Computed values

* monoclinic TaS$_2$I$_2$ (C2/m): r2SCAN B$_0$ 15 GPa
* hexagonal HfGe$_2$ (P6$_2$22): PBEsol B$_0$ 129 GPa
* triclinic MgRu$_2$OsSi$_4$ (P$\bar{1}$): r2SCAN+rVV10 B$_0$ 204 GPa
* Ca2AuBi (Fm-3m): r2SCAN B$_0$ 46 GPa
* WC-type CrC: r2SCAN B$_0$ 362 GPa
* Cu2Zr7O16 (Fddd): r2SCAN B$_0$ 175 GPa
* monoclinic La$_6$Nd$_4$Ir$_{23}$ (C2/m): r2SCAN B$_0$ 191 GPa
* Zr4N5H (Cm): PBEsol B$_0$ 199 GPa
* tetragonal Ta$_2$WAu (P4$_2$/mmc): r2SCAN B$_0$ 238 GPa
* orthorhombic K$_2$PtTe$_2$ (Immm): r2SCAN B$_0$ 26 GPa
* Hf6TiN8 (P63mc): r2SCAN B$_0$ 250 GPa
* orthorhombic NaZr$_2$N$_3$ (Immm): PBEsol B$_0$ 182 GPa
* monoclinic ScHf$_8$N$_{11}$ (Cm): r2SCAN B$_0$ 230 GPa
* hexagonal EuAl$_3$ (P6$_3$/mmc): r2SCAN B$_0$ 65 GPa
* tetragonal Cd$_2$GeTe$_4$ (I$\bar{4}$): r2SCAN+rVV10 B$_0$ 32 GPa
* hexagonal InZr$_4$N$_3$ (P6$_3$/mmc): r2SCAN B$_0$ 184 GPa
* Ru2TiSi (Fm-3m): r2SCAN+rVV10 B$_0$ 273 GPa
* cubic Ag$_3$Hg(AsO$_4$)Te (P2$_1$3): r2SCAN B$_0$ 48 GPa
* orthorhombic Ti$_2$Cu$_2$GeSi (Pmn2$_1$): r2SCAN B$_0$ 154 GPa
* L21 Co$_2$MnGe: r2SCAN B$_0$ 212 GPa
* hexagonal MoGe$_2$ (P6$_2$22): r2SCAN B$_0$ 178 GPa
* BaSnF4 (P4/nmm): r2SCAN+U B$_0$ 26 GPa
* tetragonal LiHfRh$_4$Ga$_2$ (P4/mmm): r2SCAN B$_0$ 184 GPa
* cubic WCo$_2$Be (Fm$\bar{3}$m): r2SCAN B$_0$ 247 GPa